Crystal; Space group; Case; Functional; Formation energy [eV/atom]; expt.
InKGe4Se6S4; C2221, no. 20; -; r2SCAN+rVV10; -0.53; -
Ti2NCl2; P-3m1; -; DFT (r2SCAN); -1.89; -
Hf4Mg3SrO12; R3, no. 146; -; DFT (r2SCAN); -3.44; -
WPtAg; P4/nmm; -; DFT (PBEsol); -0.13; -
Mg2ScO5B; P2/m, no. 10; -; DFT (r2SCAN); -3.15; -
Re2Mo3Ba3Cs2O20; I41/a, no. 88; -; DFT (r2SCAN); -2.46; -
Ni12Zn6GdNaO32; Cm, no. 8; -; r2SCAN+U; -1.13; -
indium(I) bromide; Fm-3m, no. 225; -; hybrid DFT (HSE06); -0.70; InBr (Cmcm): formation enthalpy = -41.9 kcal/mol (298 K)
Nb3Pd2Se2S4; R3m; no spin; DFT (r2SCAN); -0.95; -
erbium monosilicate; C2/c, no. 15; -; DFT (r2SCAN); -3.66; -
Al4GeP3; P-43m, no. 215; -; DFT (r2SCAN); -0.42; -
Pb2W2V3; I4/mmm, no. 139; -; DFT (r2SCAN); 0.13; -
manganese(II) fluoride; Pbca, no. 61; -; r2SCAN+U; -2.95; MnF2 (P42/mnm): formation enthalpy = -189 kcal/mol, or -2.73 eV/atom (single crystal, 298 K)
ThTeSe; Pnma, no. 62; -; DFT (r2SCAN); -1.80; -
Fe2Co2Al7; C2/m; -; DFT (r2SCAN); -0.30; -
vanadium tetrafluoride; C2/c, no. 15; -; r2SCAN+U+rVV10; -2.96; VF4 (P21/c): formation enthalpy = -1344 kJ/mol (298 K)
Cu2NiLaSr; Cmcm, no. 63; -; DFT (r2SCAN); -0.10; -
AlSi3C3N; P3m1, no. 156; -; DFT (r2SCAN); -0.60; -
Zn7Pt48Ni7Y2; Fm-3m, no. 225; -; DFT (r2SCAN); -0.31; -
Ru4HgPb3O14; R-3m, no. 166; -; DFT (PBEsol); -1.07; -
ZrTmRbSe4; P-1, no. 2; -; r2SCAN+rVV10; -1.84; -
monoclinic WCaSr2O6; -; -; r2SCAN+rVV10; -3.11; -
TlCuMg24Cd6S32; P-43m; -; r2SCANh; -1.42; -
ErCa3LiO5; C2, no. 5; -; r2SCANh; -3.19; -
KAlSi2P4; I-4m2; -; DFT (r2SCAN); -0.38; -
InMg2AgS4; Pmn21, no. 31; -; DFT (r2SCAN); -1.11; -
Cu3Ni9Ge4P2; P-62m, no. 189; -; DFT (r2SCAN); -0.21; -
alpha-tantalum; -; -; DFT (r2SCAN); 0.00; -
TlAgCuNa3As2; P1, no. 1; -; DFT (r2SCAN); -0.34; -
Cs3VMo2S6O24; P-3, no. 147; -; r2SCAN+U; -1.91; -
WCu3O6; Pa-3, no. 205; -; hybrid DFT (HSE06); -1.27; -
CoGe; Pnma; -; DFT (r2SCAN); -0.10; -